| formula | symmetry | functional | direct absorption onset at α = 1 μm⁻¹ [eV] | calculated E_onset − Eg [eV] | direct absorption onset at α = 10 μm⁻¹ [eV] | α_direct at λ = 589 nm [per μm] | limiting efficiency of a 0.5-micrometre-thick solar cell based on the direct absorption spectrum [%] |
|---|---|---|---|---|---|---|---|
| BiMnS₂Cl | Pnma | r2SCAN shifted to the HSE06 gap | 2.94 | 0.22 | 3.18 | 0.00 | 5.0 |
| Han purple (BaCuSi₂O₆) | I4₁/acd | r2SCAN shifted to the HSE06 gap | 4.25 | 0.00 | 4.25 | 0.00 | 0.0 |
| Rb2Hf6O13 | C2/m | r2SCAN shifted to the HSE06 gap | 6.49 | 0.34 | 6.77 | 0.00 | 0.0 |
| Sr₂ClF₃ | P-3m1 | r2SCAN shifted to the HSE06 gap | 7.63 | 0.07 | 8.26 | 0.00 | 0.0 |
| RbLiZnS₂ | I-4m2 | r2SCAN shifted to the HSE06 gap | 3.73 | 0.03 | 4.45 | 0.00 | 0.5 |
| Mg(VO)2(PO4)2 | C2/m | r2SCAN+U shifted to the HSE06 gap | 3.91 | 0.08 | 5.65 | 0.00 | 0.1 |
| Mg₃MnO₄ | Pmmm | r2SCAN+U shifted to the HSE06 gap | 4.88 | 0.99 | 5.63 | 0.00 | 0.0 |
| RbKTl₂Br₄ | P2/m | r2SCAN+rVV10 shifted to the HSE06 gap | 4.31 | 0.23 | 4.93 | 0.00 | 0.0 |
| PbC₄O₄ | I4₁/amd | r2SCAN shifted to the HSE06 gap | 4.83 | 0.46 | 5.06 | 0.00 | 0.0 |
| C₈H₅LiO₄ | P2₁/c | r2SCAN+rVV10 shifted to the HSE06 gap | 4.36 | 0.13 | 4.48 | 0.00 | 0.0 |
| CsK₂CuO₂ | I4/mmm | r2SCAN shifted to the HSE06 gap | 3.25 | 0.32 | 4.35 | 0.00 | 2.4 |
| LaGaGe₂O₇ | P2₁/c | r2SCAN shifted to the HSE06 gap | 5.29 | 0.35 | 6.09 | 0.00 | 0.0 |